DFT results

crystal	functional	valence offset (film less substrate) [eV]	conduction offset (film less substrate) [eV]
P-4m2 AlGaAs2(001) [zincblende (100)] on P4/nmm AgLaOS(001)	r2SCAN+rVV10 with HSE06 band edges	0.64	-0.01